Li₂O₃Pb, (010)-oriented film, thickness of about 14 Å, with substitution of the outermost Pb by Cr by PBEsol → calculated band gap 1.33 eV